Pd2Pt3Ge2 [C2/m]
functional: r²SCAN
ΔE_f: -0.3 eV atom⁻¹

orthorhombic Zr-Au-Ga compound Zr2Au3Ga [Pmm2, no. 25]
functional: r²SCAN
ΔE_f: -0.6 eV atom⁻¹

monoclinic VRbOBr4 [C2, no. 5]
functional: r2SCAN+rVV10
ΔE_f: -1.5 eV atom⁻¹

cubic CsPm3F10 (cesium promethium fluoride) [Fm-3m, no. 225]
functional: r²SCAN
ΔE_f: -4.3 eV atom⁻¹

hexagonal Ba3OsN3 (barium osmium nitride) [P63/m, no. 176]
functional: r²SCAN
ΔE_f: -0.7 eV atom⁻¹

tetragonal NaLiGa2Se4 (sodium lithium gallium selenide) [I-4, no. 82]
functional: r2SCAN+rVV10
ΔE_f: -1.0 eV atom⁻¹

C5H4BaN2O5 [P-1]
functional: r2SCAN+rVV10
ΔE_f: -1.0 eV atom⁻¹

monoclinic C12H12MnN10O2S2 [P21/c, no. 14]
functional: r2SCAN+rVV10
ΔE_f: -0.1 eV atom⁻¹